At the DFT (r2SCAN) level, Ge1 In2 Se1 in I-42d, tetragonal (elements: Ge and Se) shows a minimum Ge/Se site-exchange energy of 0.60 eV.